HSE06 gives Pb2TlNaCl8 in P2/m a calculated lowest direct bandgap of 2.41 eV, a calculated Eg^SOC of 2.27 eV and a calculated lowest direct bandgap including spin-orbit interaction of 2.36 eV.